Simulation summary

ωB97X-D3(BJ) gives the gas-phase oxidative addition Pt(CH3)2 + HCl → PtH(CH3)2Cl a Cl-H distance (broken bond, in the product) of 3.64 Å, a Cl-H Mayer bond order (broken bond, in the product) of 0.06, a Pt-Cl distance (new bond in the product) of 2.30 Å, a Pt-Cl Mayer bond order (new bond in the product) of 0.79, a Pt-H distance (new bond in the product) of 1.52 Å and a Pt-H Mayer bond order (new bond in the product) of 0.83.

ωB97X-D3(BJ) gives the gas-phase oxidative addition Ir(CH2CHCH2)(CO)2 + HCl → IrH(CH2CHCH2)Cl(CO)2 (remark: the path may end in a higher isomer of the product) a Cl-H distance (broken bond, in the product) of 4.04 Å, a Cl-H Mayer bond order (broken bond, in the product) of 0.10, a Ir-Cl distance (new bond in the product) of 2.45 Å, a Ir-Cl Mayer bond order (new bond in the product) of 0.60, a Ir-H distance (new bond in the product) of 1.59 Å and a Ir-H Mayer bond order (new bond in the product) of 0.81.

ωB97X-D3(BJ) predicts that the transition state of the gas-phase oxidative addition IrCl3 + HCl → IrHCl4 (triplet path) has a Cl-H distance (breaking bond) of 1.73 Å, a Cl-H Mayer bond order (breaking bond) of 0.33, a Ir-Cl distance (forming bond) of 2.36 Å, a Ir-Cl Mayer bond order (forming bond) of 0.70, a Ir-H distance (forming bond) of 1.62 Å and a Ir-H Mayer bond order (forming bond) of 0.65.

ωB97X-D3(BJ) predicts that the gas-phase oxidative-addition pathway from Rh(CH₂CHCH₂)(CO) + HCl to RhH(CH₂CHCH₂)Cl(CO) has a Cl-H distance (broken bond, in the product) of 2.91 Å, a Cl-H Mayer bond order (broken bond, in the product) of 0.00, a Rh-Cl distance (new bond in the product) of 2.32 Å, a Rh-Cl Mayer bond order (new bond in the product) of 0.83, a Rh-H distance (new bond in the product) of 1.49 Å and a Rh-H Mayer bond order (new bond in the product) of 0.94.

ωB97X-D3(BJ) predicts that the reactant complex of the gas-phase oxidative addition Mo(CH2CHCH2)Cp(CO) + HCl → MoH(CH2CHCH2)CpCl(CO) (singlet state) has a Cl-H distance (bond that the reaction breaks) of 1.29 Å, a Cl-H Mayer bond order (bond that the reaction breaks) of 0.94, a Mo-Cl distance (bond that the reaction forms) of 2.57 Å, a Mo-Cl Mayer bond order (bond that the reaction forms) of 0.41, a Mo-H distance (bond that the reaction forms) of 3.18 Å and a Mo-H Mayer bond order (bond that the reaction forms) of 0.00.

ωB97X-D3(BJ) predicts that the gas-phase oxidative-addition pathway from RhCl(PF₃)₂ + HCl to RhHCl₂(PF₃)₂ has a Cl-H distance (broken bond, in the product) of 3.01 Å, a Cl-H Mayer bond order (broken bond, in the product) of 0.00, a Rh-Cl distance (new bond in the product) of 2.31 Å, a Rh-Cl Mayer bond order (new bond in the product) of 0.81, a Rh-H distance (new bond in the product) of 1.50 Å and a Rh-H Mayer bond order (new bond in the product) of 0.91.

ωB97X-D3(BJ) predicts that the gas-phase oxidative addition IrH(CO)3 + HCl → IrH2Cl(CO)3 has a Cl-H distance (broken bond, in the product) of 2.91 Å, a Cl-H Mayer bond order (broken bond, in the product) of 0.00, a Ir-Cl distance (new bond in the product) of 2.43 Å, a Ir-Cl Mayer bond order (new bond in the product) of 0.61, a Ir-H distance (new bond in the product) of 1.61 Å and a Ir-H Mayer bond order (new bond in the product) of 0.78.

ωB97X-D3(BJ) gives the prereaction complex for gas-phase formation of RhH(CH₂CHCH₂)Cl(CO) from Rh(CH₂CHCH₂)(CO) and HCl by oxidative addition (OA) (singlet state) a Cl-H distance (bond that the reaction breaks) of 1.28 Å, a Cl-H Mayer bond order (bond that the reaction breaks) of 0.95, a Rh-Cl distance (bond that the reaction forms) of 2.44 Å, a Rh-Cl Mayer bond order (bond that the reaction forms) of 0.33, a Rh-H distance (bond that the reaction forms) of 3.05 Å and a Rh-H Mayer bond order (bond that the reaction forms) of 0.00.

ωB97X-D3(BJ) gives the prereaction complex for gas-phase formation of RhHCl₄ from RhCl₃ and HCl by oxidative addition (OA) (singlet state) a Cl-H distance (bond that the reaction breaks) of 1.29 Å, a Cl-H Mayer bond order (bond that the reaction breaks) of 0.92, a Rh-Cl distance (bond that the reaction forms) of 2.49 Å, a Rh-Cl Mayer bond order (bond that the reaction forms) of 0.42, a Rh-H distance (bond that the reaction forms) of 2.80 Å and a Rh-H Mayer bond order (bond that the reaction forms) of 0.00.

ωB97X-D3(BJ) predicts that the gas-phase oxidative addition NiCl2 + HCl → NiHCl3 (remark: a species has a lower, rearranged form) has a Cl-H distance (broken bond, in the product) of 2.16 Å, a Cl-H Mayer bond order (broken bond, in the product) of 0.12, a Ni-Cl distance (new bond in the product) of 2.07 Å, a Ni-Cl Mayer bond order (new bond in the product) of 1.03, a Ni-H distance (new bond in the product) of 1.42 Å and a Ni-H Mayer bond order (new bond in the product) of 0.78.

ωB97X-D3(BJ) gives the gas-phase oxidative addition W(CO)5 + HCl → WHCl(CO)5 a Cl-H distance (broken bond, in the product) of 4.00 Å, a Cl-H Mayer bond order (broken bond, in the product) of 0.03, a W-Cl distance (new bond in the product) of 2.46 Å, a W-Cl Mayer bond order (new bond in the product) of 0.85, a W-H distance (new bond in the product) of 1.72 Å and a W-H Mayer bond order (new bond in the product) of 0.67.

ωB97X-D3(BJ) gives the transition state of the gas-phase oxidative addition Co(CO)3 + HCl → CoHCl(CO)3 (doublet path) a Cl-H distance (breaking bond) of 1.30 Å, a Cl-H Mayer bond order (breaking bond) of 0.89, a Co-Cl distance (forming bond) of 2.46 Å, a Co-Cl Mayer bond order (forming bond) of 0.33, a Co-H distance (forming bond) of 2.20 Å and a Co-H Mayer bond order (forming bond) of 0.07.